Crystal	Symmetry	Case	Method	Energy of formation [eV/atom]
CoNiMnSn	No. 225	disordered solid solution	DFT-r2SCAN	-0.21
Co$_2$Mn$_{0.25}$Ta$_{0.75}$Al	No. 225	disordered solid solution	DFT-r2SCAN	-0.47
Ba$_5$ScTi$_4$O$_{15}$	No. 8	-	DFT-r2SCAN	-3.35
Ni$_{0.75}$Co$_{0.25}$TiO$_3$	No. 148	disordered solid solution	r²SCAN+U	-2.49